formula & case & method & remark & result \\
\hline
bare Cu(111) surface & reaction Hf(NMe2)4 → Hf(NMe2)3* + NMe2* (Hf(NMe2)4 = tetrakis(dimethylamido)hafnium) at a full inhibitor layer of octylphosphonic acid (bound by OctPO3H2 → PC8H18O3* + ½ H2; 5.4 per nm²), less one molecule per cell,, 1.48 nm² cell & rev-vdW-DF2//r²SCAN+rVV10 & not checked against measurements; a surface atom is drawn up, over an unknown barrier; from a constrained structure, not a true saddle; its electronic state is in doubt; the inhibitors move aside, over an unknown barrier; the reference layer relaxed to a lower form & apparent barrier (transition state vs. separated reactants) 4.46 eV; activation energy from the adsorbed state 4.90 eV \\
bare W(110) surface & reaction [C4H9S]* + MoO2(acac)2 → acac* + [C4H9S]MoO2(acac) (MoO2(acac)2 = bis(acetylacetonato)dioxomolybdenum) at a full inhibitor layer of butanethiol (bound by BuSH → C4H9S* + ½ H2; 6.1 per nm²), less one molecule per cell,, 1.48 nm² cell & optB88-vdW//r²SCAN+rVV10 & not checked against measurements; from a constrained structure, not a true saddle; its electronic state is in doubt; the reference layer relaxed to a lower form & apparent barrier (transition state vs. separated reactants) 3.04 eV; activation energy from the adsorbed state 4.18 eV \\
pristine (100) surface of TiN & reaction CCTBA → Co2(CO)6* + C6H10* (CCTBA = dicobalt hexacarbonyl tert-butylacetylene) at a full inhibitor layer of butanethiol (bound by BuSH → C4H9S* + ½ H2; 5.6 per nm²), less one molecule per cell,, 1.78 nm² cell & optB88-vdW//r²SCAN+rVV10 & not checked against measurements; a surface atom is drawn up, over an unknown barrier; from a constrained structure, not a true saddle; the inhibitors move aside, over an unknown barrier; the reference layer relaxed to a lower form & apparent barrier (transition state vs. separated reactants) 5.90 eV \\
(101) surface of α-cristobalite SiO2 with 4.9 single Si-OH groups per nm² & reaction O-H* + MoCl5 → O-MoCl4* + HCl, 1.63 nm² cell & optB88-vdW//r²SCAN+rVV10 & r2SCAN+rVV10 missed its lab check on barriers; a lower path may exist; a proton moves first, over the path's highest saddle & transition-state energy (relative to the separated reactants, after a proton's move) -1.03 eV; transition-state energy of a proton's move on adsorption (relative to the separated reactants) -0.48 eV \\
non-crystalline HfO2 with 6.7 surface OH groups per square nanometer & reaction [C3H3N2]H* + Hf(NMe2)4 → [C3H3N2]Hf(NMe2)3* + HNMe2 (Hf(NMe2)4 = tetrakis(dimethylamido)hafnium) at a full inhibitor layer of imidazole (bound by imidazole + OH* → C3H3N2* + H2O; 3.3 per nm²), 1.19 nm² cell & rev-vdW-DF2//r²SCAN+rVV10 & not checked against measurements; one patch of a glass that a learned potential made & apparent barrier (transition state vs. separated reactants) -0.80 eV; E(adsorbed products) − E(separated reactants) -1.50 eV; ΔE, separated reactants → separated products -1.03 eV \\
bare Ru(0001) & reaction Hf(NMe2)4 → Hf(NMe2)3* + NMe2* (Hf(NMe2)4 = tetrakis(dimethylamido)hafnium) at a full inhibitor layer of CF3C2H4SH (bound by CF3C2H4SH → C3H4SF3* + ½ H2; 5.7 per nm²), 1.57 nm² cell & rev-vdW-DF2//r²SCAN+rVV10 & not checked against measurements; a surface atom is drawn up, over an unknown barrier; from a constrained structure, not a true saddle; the inhibitors move aside, over an unknown barrier & apparent barrier (transition state vs. separated reactants) 7.14 eV; activation energy from the adsorbed state 7.58 eV; shift of the transition-state energy by the inhibitor, inhibited less uninhibited surface, each at its best site 9.70 eV \\
AlN(0001), with NH2 on three in four of the top Al atoms and NH3 on the rest, carrying the product of N-H* + Ru(cymene)(chd) → N-Ru(cymene)(chd·H)* & reaction Ru(cymene)(chd·H)* + H2 → Ru(chd·H)(H2)* + cymene (with the co-reactant's H-H bond parted), 1.00 nm² cell & HSE06-D3(BJ)//r²SCAN+rVV10 & not checked against measurements; a lower path may exist; crowded by its periodic images; the ligand could probably leave far faster unaided; the polar slab has an unscreened field; the precursor's own reaction is doubtful; the reference surface relaxed to a lower form & apparent barrier (transition state vs. separated reactants) -0.10 eV \\
amorphous Si3N4 with 4.3 NH2 and 4.3 NH per nm² & reaction N-H* + Cu(hfac)2 → N-Cu(hfac)* + Hhfac (Cu(hfac)2 = bis(hexafluoroacetylacetonato)copper), 2.33 nm² cell & rev-vdW-DF2//r²SCAN+rVV10 & r2SCAN+rVV10 missed its lab check on barriers; an unconfirmed saddle; its edge-sharing tetrahedra may be unusually reactive; one patch of a glass that a learned potential made; the saddle may be that of another motion; the slab has a lower form & apparent barrier (transition state vs. separated reactants) -0.31 eV \\
Mo(110) with a (2×1) array of threefold-coordinated O adatoms at a coverage of 0.5 ML & reaction [C4H9S]* + MoCl5 → Cl* + [C4H9S]MoCl4 at a full inhibitor layer of butanethiol (bound by BuSH → C4H9S* + ½ H2; 5.0 per nm²), 1.82 nm² cell & rev-vdW-DF2//r²SCAN+rVV10 & not checked against measurements; an unconfirmed saddle & apparent barrier (transition state vs. separated reactants) 0.33 eV \\
disordered RuO2 layer on Ru(0001), with 3.8 OH per nm² (a model of ruthenium's native oxide) & reaction O-H* + Hf(NMe2)4 → O-Hf(NMe2)3* + HNMe2 (Hf(NMe2)4 = tetrakis(dimethylamido)hafnium) at a full inhibitor layer of 3-hexyne (bound by hexyne → C6H10*; 0.6 per nm²), 1.57 nm² cell & rev-vdW-DF2//r²SCAN+rVV10 & not checked against measurements; an unconfirmed saddle; its electronic state is in doubt; one patch of a glass that a learned potential made & apparent barrier (transition state vs. separated reactants) -1.99 eV; activation energy from the adsorbed state 0.61 eV; shift of the transition-state energy by the inhibitor, inhibited less uninhibited surface, each at its best site 0.80 eV \\
bare Co(0001) surface & reaction Ru(tmm)(CO)3 → C7H5O3Ru* + H* (by C-H scission; Ru(tmm)(CO)3 = tricarbonyl(trimethylenemethane)ruthenium) at a full inhibitor layer of butylphosphonic acid (bound by BuPO3H2 → PC4H10O3* + ½ H2; 5.4 per nm²), less one molecule per cell,, 1.47 nm² cell & optB88-vdW//r²SCAN+rVV10 & not checked against measurements; an unconfirmed saddle; the inhibitors move aside, over an unknown barrier; the top may be a constrained point on the way into the layer & apparent barrier (transition state vs. separated reactants) 1.79 eV; activation energy from the adsorbed state 2.65 eV; shift of the transition-state energy by the inhibitor, inhibited less uninhibited surface, each at its best site 3.75 eV \\
w-CoO(0001) with a bridging OH density of 5.7 × 10¹⁴ cm⁻² (Co native oxide model) & reaction O-[C6H11]* + MoO2Cl2 → O-MoOCl2(O[C6H11])* at a full inhibitor layer of 3-hexyne (bound by hexyne + H* → C6H11*; 2.8 per nm²), less one molecule per cell,, 1.40 nm² cell & HSE06-D3(BJ)//r²SCAN+rVV10 & not checked against measurements; an unconfirmed saddle; its electronic state is in doubt & apparent barrier (transition state vs. separated reactants) 0.43 eV; activation energy from the adsorbed state 2.49 eV \\